DFT results

monoclinic BaSrCa2Te4 (barium strontium calcium telluride) (space group P2/m, No. 10), (111) surface, outermost layer BaSrCa2Te4, subsurface BaSrCa2Te4
functional: r2SCAN+rVV10
Δz of surface Ca (positive away from the slab center): -0.17 Å
Δz of surface Ba (positive away from the slab center): 0.10 Å
Δz of surface Sr (positive away from the slab center): -0.11 Å

wurtzite GaN, Si(Ga)-Sn(Ga) complex
functional: hybrid DFT (HSE06)
total magnetic moment in charge state +2: 0 μB

tetragonal Ba2 Ge1 S10 Sb4 (space group P42/mbc, No. 135), Sb(Ge) center
functional: r2SCAN+rVV10 with HSE06 band edges
no-phonon line energy for hole trapping by the defect in charge state -1: 1.05 eV
E_rel (h⁺ capture at q = -1): 0.50 eV
mean phonon energy ħω for hole capture at q = -1: 25 meV
lower bound on the Huang–Rhys factor S for hole capture in charge state -1: 20.0
classical activation barrier to radiationless hole capture at a centre of charge -1: 0.15 eV
photoluminescence peak energy for radiative recombination of a valence-band hole with the defect in charge state -1: 0.55 eV

Ag2PdF6 (space group P42/mnm), (001) surface, ending in Ag over 2 F, from the bulk band edges
functional: hybrid DFT (HSE06)
valence band maximum below the vacuum level: 6.98 eV

Ti3TaO8 (space group P2), (001) surface, ending in 2 O over Ti, Ti, 2 O, 2 O and Ta, from the bulk band edges
functional: hybrid DFT (HSE06)
EA: 3.54 eV

B-type Gd2O3, (20-1) surface, outermost layer O, subsurface O and 2 Gd
functional: DFT (r2SCAN)
Δz of surface O (positive away from the slab center): -0.09 Å

hexagonal ZrTe (zirconium telluride) (space group P-6m2, No. 187), isolated As solute atom
functional: DFT (r2SCAN)
remark: it replaces Te; with a chemical potential of -1.75 eV for the replaced atom
enthalpy of solution from the pure element: -2.15 eV

CaxSr1−xV4O9 (x = 0.375) (space group P4/n, No. 85), configurationally random alloy
functional: hybrid DFT (HSE06)
theoretical electronic band gap: 3.99 eV

monoclinic Ba2SrWO6 (barium strontium tungsten oxide) (space group C2/m, No. 12), W(Sr) center
functional: r2SCAN with HSE06 band edges
remark: further charges may be stable
number of unpaired spins in charge state +5: 1
number of unpaired spins in charge state +4: 0.00
number of unpaired spins in charge state +3: 1

tetragonal Ag2GaAlS4 (silver gallium aluminum sulfide) (space group I-4, No. 82), V(Ag) center, Wyckoff 2c, x = 0, y = 0.5, z = 0.25, in the chemical potential limit that most favors the defect
functional: r2SCAN with HSE06 band edges
remark: further charges may be stable
defect formation energy E^f for a mid-gap Fermi level: -0.03 eV

monoclinic Al1 Cu2 Ga1 S2 Se2 (space group C2, No. 5), Si(Al) center
functional: r2SCAN with HSE06 band edges
remark: further charges may be stable
no-phonon line energy for hole trapping by the defect in charge state -1: 1.99 eV
E_rel (h⁺ capture at q = -1): 0.78 eV
photoluminescence peak energy for radiative recombination of a valence-band hole with the defect in charge state -1: 1.21 eV
emission linewidth at 300 K for hole capture by the -1 charge state: 0.48 eV

orthorhombic HoCuS2 (holmium copper sulfide) (space group Pnma, No. 62), Ho(i) center
functional: r2SCAN with HSE06 band edges
no-phonon line energy for hole trapping by the defect in charge state +2: 1.66 eV
E_rel (h⁺ capture at q = +2): 0.37 eV
mean phonon energy ħω for hole capture at q = +2: 23 meV
lower bound on the Huang–Rhys factor S for hole capture in charge state +2: 16.5
classical activation barrier to radiationless hole capture at a centre of charge +2: 1.11 eV
photoluminescence peak energy for radiative recombination of a valence-band hole with the defect in charge state +2: 1.28 eV

trigonal ZnZrCl6 (zinc zirconium chloride) (space group P-31c, No. 163)
functional: r2SCAN+rVV10
atomic volume: 24.8 Å^3/atom

Ta3S5 (space group P1), (10-1) surface, ending in Ta over 5 S
functional: DFT (r2SCAN)
work function φ: 4.47 eV

monoclinic Hf1 S4 Te1 (space group P2/m, No. 10)
functional: hybrid DFT (HSE06)
theoretical E_g (monolayer): 1.78 eV

sulvanite-type Cu3TaTe4, Ta(i) center, in the growth limit that most favours this defect
functional: r2SCAN+rVV10 with HSE06 band edges
defect formation energy E^f for a mid-gap Fermi level: 2.62 eV

triclinic Zn2V2O7 (zinc vanadium oxide) (space group P-1, No. 2), (01-1) surface, outermost layer O, subsurface 2 O, from the bulk band edges
functional: DFT (r2SCAN)
valence band maximum below the vacuum level: 7.41 eV

Si2(CN2)N2 (space group Aea2), Cr on C's site
functional: hybrid DFT (HSE06)
(-2/-1) charge transition level above the VBM: 3.99 eV
(-2/-1) charge transition level below the CBM: 1.80 eV
(-3/-2) charge transition level above the VBM: 5.64 eV
(-3/-2) charge transition level below the CBM: 0.15 eV
(-4/-3) charge transition level above the VBM: 5.70 eV
(-4/-3) charge transition level below the CBM: 0.09 eV

Pb5Zr4TiO15 (space group Cm), interstitial H, in the growth that favours it most
functional: r2SCAN with HSE06 band edges
formation energy E_f of the defect with charge +1 for a Fermi level at the top of the valence band: -1.47 eV
formation energy E_f of the defect with charge -1 for a Fermi level at the top of the valence band: 4.81 eV

Tl2Te3 (space group C2/c), (001) surface, ending in Te over Te and Tl, from the bulk band edges
functional: hybrid DFT (HSE06)
valence band maximum below the vacuum level: 5.12 eV

monoclinic C7H7MnN7O (space group Cc, No. 9), (010) surface, outermost layer N, subsurface H, N (out of CN), H (out of CH2), HN (out of CHN), C (out of CHN), CH (out of CH2), C (out of CN), 2 H, C and N, from the bulk band edges
functional: r2SCAN+rVV10
EA: 4.05 eV

monoclinic HfO2 (space group P21/c, No. 14), Sn(Hf) center
functional: DFT (r2SCAN)
metastable (-1/0) charge transition level above the VBM: 4.01 eV
metastable (-2/-1) charge transition level above the VBM: 3.62 eV

double perovskite Ca2ScSbO6, V(Sb) center
functional: r2SCAN with HSE06 band edges
remark: further charges may be stable
(-1/+3) charge transition level above the VBM: 1.91 eV
(-1/+3) charge transition level below the CBM: 3.88 eV
(-4/-1) charge transition level above the VBM: 2.43 eV
(-4/-1) charge transition level below the CBM: 3.35 eV
(-5/-4) charge transition level above the VBM: 2.53 eV
(-5/-4) charge transition level below the CBM: 3.25 eV

orthorhombic Ca2PdO4 (calcium palladium oxide) (space group Pbam, No. 55), (120) surface, outermost layer half a layer of Pd, subsurface O
functional: DFT (r2SCAN)
Δz of surface Pd (positive away from the slab center): -0.66 Å

cubic MgZn3Se4 (magnesium zinc selenide) (space group P-43m, No. 215), Mg(i) migration, ion charge: 2, path: the easiest
functional: HSE06 on a learned potential's paths
activation barrier for hopping: 0.81 eV

rock-salt BaO (space group Fm-3m, No. 225), (210) surface, outermost layer BaO, subsurface BaO
functional: DFT (r2SCAN)
Δz of surface Ba (positive away from the slab center): -0.08 Å
Δz of surface O (positive away from the slab center): -0.31 Å

monoclinic ZrO2 (space group P21/c, No. 14), Mo(i) center
functional: r2SCAN with HSE06 band edges
remark: further charges may be stable
no-phonon line energy for hole trapping by the defect in charge state +2: 2.77 eV
E_rel (h⁺ capture at q = +2): 0.91 eV
photoluminescence peak energy for radiative recombination of a valence-band hole with the defect in charge state +2: 1.86 eV
emission linewidth at 300 K for hole capture by the +2 charge state: 0.63 eV

monoclinic TiNb5C5 (titanium niobium carbide) (space group C2/m, No. 12)
functional: DFT (r2SCAN)
E_form: -0.72 eV atom⁻¹

GdAl0.5Sc0.5O3 (space group Pnma), random alloy
functional: DFT (r2SCAN)
E_form: -3.66 eV atom⁻¹

tetragonal Sc-Ni-Sn compound Sc2Ni2Sn (space group P4/mbm, No. 127), (201) surface, outermost layer Ni, subsurface Sc
functional: DFT (r2SCAN)
work function φ: 3.82 eV

orthorhombic Mg4 S1 Te3 (space group Pmn21, No. 31), S(i) center
functional: DD-RSH-CAM
(0/+1) charge transition level above the VBM: 0.85 eV
(0/+1) charge transition level below the CBM: 3.18 eV
(-2/0) charge transition level above the VBM: 2.52 eV
(-2/0) charge transition level below the CBM: 1.51 eV

rhombohedral Se2 Sn2 Te1 (space group R-3m, No. 166)
functional: r2SCAN+rVV10
layer thickness between outermost atomic planes: 7.00 Å
monolayer strain on release from the crystal: -1.0 %
bulk interlayer spacing: 9.64 Å
shortest interlayer contact: 3.59 Å